First-principles data

tetragonal silver zinc indium oxide AgZn2InO4 (I-42m), under uniaxial strain of -1% in the [110] direction / HSE06 hybrid DFT / calculated smallest direct gap 1.190 eV / energy relative to the unstrained cell 0.370 meV/atom / uniaxial stress, positive in tension -0.849 GPa